DFT results

LaSc<sub>2</sub>Zn (space group P4/mmm, #123) by SevenNet-l3i5 (machine-learned potential) -> lowest ω<sub>opt</sub>(Γ) (< 0 if imaginary) 61.79 1/cm
TiAl3-type Ga<sub>3</sub>Nb, uniaxially strained by +0.8% along [001] by DFT (LDA) -> mean density of states in a window of roughly ±0.2 eV centred on E<sub>F</sub> 0.170 states/eV per atom, average Fermi velocity 3.424 10⁵ m/s
Mg<sub>2</sub>SSe<sub>4</sub>TeZn<sub>4</sub> (space group P1, #1) by DD-r²SCANH -> theoretical smallest direct gap 3.367 eV
CoC2N2S2 (space group P-1) by r²SCAN+rVV10 -> heat of formation 0.07 eV/atom; vs observed: CoC2N2S2 (C2/m): formation enthalpy = 24.2 kcal/mol (298 K, thiocyanate)
Zr5Pt3 (space group P-4m2) by PET-MAD-S 1.6 (machine-learned potential) (remark: without LO-TO splitting) -> highest optical phonon frequency at Γ 259 1/cm
Te<sub>4</sub>W<sub>3</sub> (space group P6<sub>3</sub>/m, #176) by DFT-PBEsol -> atomic volume 23.3 Å^3/atom
CuNiO<sub>2</sub> (space group C2/m, #12) by N12 -> atomic volume 9.2 Å^3/atom
AlRuTi (space group Cmcm, #63) by DFT-r2SCAN -> density 6.420 g/cm^3, average nearest-neighbor distance 2.585 angstrom, a 4.103 angstrom, lattice parameter b 8.501 angstrom, unit-cell edge length c 5.219 angstrom, ⟨d<sub>NN</sub>⟩ (Ti site, 15-fold coordination) 2.973 angstrom